{"formula": "Pt4Si3Ge", "sg": "Pm", "case": "-2% axial strain in the [001] direction", "xc": "vdW-DF-cx", "calculated energy band gap [eV]": 0.0}
{"formula": "Rb4K4SeS3", "sg": "Pm", "xc": "r2SCAN", "electron effective mass m* [m₀]": 0.31}